Simulation summary

We ran r2SCAN on an Si₂=N• dangling bond with added H near the polar-face Si3N4/Al0.25Ga0.75N interface (5.4 Å into the amorphous Si3N4 from interface 1, the metal face, (0001), of Al0.25Ga0.75N against Si3N4) (remark: one site in one model; a lower structure may be missing; not checked against measurements) and found that its EB for H relative to H_i 5.7 Å into a-Si3N4 (EF at Al0.25Ga0.75N midgap, EB > 0 bound) is 2.24 eV.